Compound & Space group & Case & Functional & Result \\
\hline
Hf3Zr2N4 & No. 12 & point defect Cl_i & DFT-r2SCAN & binding energy of one added Cl atom -0.46 eV; volume that one added Cl atom takes up 12.3 Å³; change of the cell's net moment with one Cl atom added 0.00 μB \\
Mn2FeB2 & No. 127 & - & DFT-r2SCAN & shear modulus 164 GPa; Young's modulus 394 GPa \\